Calculated properties

At the r2SCAN+rVV10 level, Sc2HfS4 in C2/m shows a volume of 19.4 Å³ per atom.

According to band alignment (HSE06, as a correction to r2SCAN), a (121)-oriented surface of perovskite neodymium chromite (remark: 4f levels left out) has a barrier for electrons from InP by HSE06 of 2.10 eV, a barrier for holes from InP by HSE06 of 0.95 eV and a limiting barrier from InP by HSE06 at the most stable face of 0.95 eV.

According to r2SCAN, Al18NiCo8Mn9 in C2/m has a density of 5.59 g/cm³, an energy above competing phases of 19 meV/atom, a cohesive energy of 4.20 eV/atom and a states at Fermi level of 0.34 per eV per atom.

According to G₀W₀@r2SCAN, Ca3VN3 in Cmcm has a computed least direct gap by G0W0 with spin-orbit coupling of 1.68 eV and a computed excess of the least direct gap over the band gap by G0W0 with spin-orbit coupling of 0.00 eV.

According to the study of a defect (r2SCAN+rVV10, along one configuration coordinate), an As-on-S substitution (AsS) in ordered Sb2Se2.25S0.75 in P-1 has a width of the defect's emission band at half its height, at 300 K of 0.37 eV and a defect's Huang-Rhys factor of 37.3.

According to a learned potential, quasi-harmonic to first order, on a structure that the potential relaxed and DFT didn't, Sc2BC2 in I4/mmm has a mean linear thermal expansion at 300 K by a learned potential of 6.3 10⁻⁶/K, a mean linear thermal expansion from 300 to 1000 K by a learned potential of 7.8 10⁻⁶/K, a mean Grüneisen parameter at 300 K by a learned potential of 1.16, a thermal pressure coefficient at 300 K by a learned potential of 2.82 MPa/K, a thermal expansion along a at 300 K by a learned potential of 7.7 10⁻⁶/K and a thermal expansion along b at 300 K by a learned potential of 7.7 10⁻⁶/K.

At the r2SCAN level, Zr3Sc2N4 in P-3m1 shows a formation energy of -1.85 eV per atom.

At the r2SCAN, against HSE06's band edges level, a Ti interstitial (Ti_i) in scheelite-type scandium vanadate in I41/a shows a defect's deepest level, from the nearer band edge of 1.69 eV.

According to r2SCAN, a (10-11)-oriented surface of InSc4N3 in P63/mmc has a surface energy of 1.58 J/m².

At the r2SCAN+rVV10 level, SF4 (sulphur tetrafluoride) in P212121 shows a density of 2.59 g/cm³, an energy above competing phases of 52 meV/atom and a cohesive energy of 3.10 eV/atom.

At the r2SCAN level, a (112)-oriented surface of BeHg7Tl24Br40 in I-4m2 shows a surface energy of 0.13 J/m².

According to r2SCAN+rVV10, Cu3SI in P21 has a shear modulus of 15 GPa and a Young's modulus of 39 GPa.

At the r2SCAN level, V2Nb2C3 in C2/m shows a shear modulus of 145 GPa and a Young's modulus of 362 GPa.

At the r2SCAN level, a (213)-oriented surface of Ir3WTi4 in I4/mmm shows a surface energy of 2.71 J/m².

At the HSE06+D3 level, SnP2Se3S3 in R3 shows a formation energy of -0.28 eV per atom.

At the a hydrogen-like model (on r2SCAN+rVV10's band mass) level, an In interstitial (In_i) in PbSe (lead(II) selenide) in Cmcm (remark: a hydrogen-like estimate) shows a defect's donor level by HSE06, below the conduction-band bottom of 0.00 eV.